1. Pt4NiCu5 (P4/mmm): LAK density of states within about 0.2 eV of the Fermi level 0.801 states/eV per atom, spin polarisation near the Fermi level -33.29 %, largest spin moment on one atom 0.712 μB
2. hexagonal TaB2: MS2 density of states within about 0.2 eV of the Fermi level 0.327 states/eV per atom, mean Fermi velocity 9.022 10⁵ m/s
3. tetragonal Sn4NiPd (P4/mmm, No. 123): SOGGA density of states within about 0.2 eV of the Fermi level 0.399 states/eV per atom
4. hexagonal InPt2 (P63/mmc, No. 194), -1% biaxial strain in the (0001) plane: TPSS density of states within about 0.2 eV of the Fermi level 0.274 states/eV per atom